Simulation summary

interstitial H in non-crystalline In-W oxide of metal ratio In:W = 5:1
functional: DFT-HSE06
remark: a learned potential made the glass; not checked against measurements; in r2SCAN it would probably ionise first at some sites
standard deviation across sites of the minimum activation energy for a single hop of H from a metal to a hydroxyl, in the -1 charge state: 0.41 eV
std. dev. of the lowest single-hop energy barrier over sites, H migration among metal sites, charge state -1: 0.23 eV

oxygen vacancy in amorphous indium–zinc oxide (In:Zn atomic ratio 2:1)
functional: HISS
remark: a learned potential made the glass; not checked against measurements
standard deviation among sites of the lowest single-hop migration barrier of the vacancy, charge state +2: 0.32 eV

interstitial F in amorphous In-Ga-Zn-O with an In:Ga:Zn atomic ratio of 10:1:1
functional: DFT-HSE06
remark: a learned potential made the glass; not checked against measurements; a lower hop is often missed; one hop doesn't show how mobile it is; the sites that gave a value needn't be typical
σ(E$_{a}$) over sites, lowest single hop of F, q = -1: 0.51 eV

interstitial H in non-crystalline In-Hf oxide of metal ratio In:Hf = 5:1
functional: HSE06 (relaxed in HSE06)
remark: a learned potential made the glass; not checked against measurements
standard deviation among sites of the lowest single-hop oxygen-to-oxygen proton hopping barrier, charge state +1: 0.27 eV

Cl_O in amorphous In-Ga oxide (In:Ga = 3:1)
functional: DFT-HSE06
remark: a learned potential made the glass; not checked against measurements; a lower hop is often missed; one hop doesn't show how mobile it is
σ(E$_{a}$) over sites, lowest single hop of Cl, q = +1: 0.49 eV

F on O's site in amorphous In-Ga oxide (In:Ga = 1:5)
functional: HSE06 (relaxed in HSE06)
remark: a learned potential made the glass; not checked against measurements; a lower hop is often missed; one hop doesn't show how mobile it is
σ(E$_{a}$) over sites, lowest single hop of F, q = +1: 0.64 eV

oxygen vacancy in amorphous tin–zinc oxide (Sn:Zn atomic ratio 2:1)
functional: DD-PBE0
remark: a learned potential made the glass; not checked against measurements; only 4 of 12 sites gave a value; in r2SCAN it would probably ionise first at most sites; a larger cell would probably lower r2SCAN's barrier at most sites
standard deviation among sites of the lowest single-hop migration barrier of the vacancy, charge state 0: 0.60 eV

O-site Cl dopant in amorphous InGaZnO (In/Ga/Zn = 5/1/6)
functional: HISS
remark: a learned potential made the glass; not checked against measurements; a lower hop is often missed; one hop doesn't show how mobile it is; the sites that gave a value needn't be typical
σ(E$_{a}$) over sites, lowest single hop of Cl, q = +1: 0.81 eV

interstitial H in non-crystalline Ga-Sn oxide of metal ratio Ga:Sn = 1:1
functional: HISS
remark: a learned potential made the glass; not checked against measurements; in r2SCAN it would probably ionise first at some sites
std. dev. of the lowest single-hop energy barrier over sites, H migration among metal sites, charge state -1: 0.69 eV

interstitial F in amorphous In-Ga-Zn-O with an In:Ga:Zn atomic ratio of 2:3:1
functional: HISS
remark: a learned potential made the glass; not checked against measurements; a lower hop is often missed; one hop doesn't show how mobile it is
σ(E$_{a}$) over sites, lowest single hop of F, q = -1: 0.42 eV

O_i in amorphous Ga$_{2}$O$_{3}$
functional: DFT-r2SCAN
remark: a learned potential made the glass; not checked against measurements; it may sooner change its charge at most sites; a lower hop is often missed
standard deviation over sites of the lowest single-hop barrier (charge 0, the O-O bond passes to another pair of O): 0.24 eV

interstitial H in amorphous In-Sn-Zn-O with an In:Sn:Zn atomic ratio of 1:1:1
functional: DD-PBE0
remark: a learned potential made the glass; not checked against measurements; in r2SCAN it would probably ionise first at some sites; a larger cell would probably lower r2SCAN's barrier at some sites
std. dev. of the lowest single-hop energy barrier over sites, H migration among metal sites, charge state -1: 0.53 eV